According to r²SCAN, rhombohedral Ca$_2$Pt$_3$Ga (space group R-3m) has an electrons per atom (filled shells, Pt 5d) of 9.2, a band centre from the Fermi level (filled shells, Pt 5d) of -3.41 eV, an electrons per atom (filled shells, Ga 4s) of 1.4, a band centre from the Fermi level (filled shells, Ga 4s) of -7.04 eV, an electrons per atom (filled shells, Ga 4p) of 2.6 and a band centre from the Fermi level (filled shells, Ga 4p) of -3.63 eV. At the r²SCAN level, SmCu4Ag (space group F-43m) shows an interband ε2 (3 eV) of 10 and an interband ε2 (5 eV) of 6.8. At the r²SCAN+U level, trigonal Sr$_3$CrNb$_2$O$_9$ (space group P-3m1) shows a log moment slope with log volume of 0.53 and a hydrostatic bulk modulus of 181 GPa. At the HSE level, cubic Cs$_2$SrMnCl$_6$ (space group Fm-3m) shows a computed least direct gap of 5.75 eV. According to r²SCAN, tetragonal HfZrMoRh (space group P4mm) has a quadrupole coupling size (Zr) of 0.276 MHz, a highest NQR line (Zr) of 0.083 MHz, a field gradient Vzz (Mo) of 8.96 ×10²¹ V/m², a field gradient's asymmetry (Mo) of 0.00, a quadrupole coupling size (Mo) of 4.77 MHz and a highest NQR line (Mo) of 1.43 MHz. At the r²SCAN level, Mo4P3 (space group Pnma) shows a mean Bader basin volume (Mo) of 13.7 Å³ and a mean Bader basin volume (P) of 15.2 Å³. According to r²SCAN, Y4Mg3Ni (space group P4/mmm) has a volume of 25 Å³ per atom. At the r²SCAN level, TaPt8Zn2 (space group C2/m) shows an energy of formation of -0.5 eV per atom.